Calculated properties

Compound; Space group; System; Method; Calculated maximum bandgap in the neighbourhood of the Fermi energy [eV]; Calculated gap between the highest occupied and lowest unoccupied levels [eV]
AuLiP2; C2/m, monoclinic; Sb_P center, with 8.33% antimony; r2SCAN; 0.377; 0.377